DFT results

compound & space group & theory & remark & energy of mixing from K3NaAu2As2 and Cs3NaAu2As2 in the Pm structure [meV/atom] \\
\hline
ordered CsK₀.₅Na₀.₅AuAs & Pm & r2SCAN meta-GGA & doubtful: the cell and its end members may not have kept one structure & 17.47 \\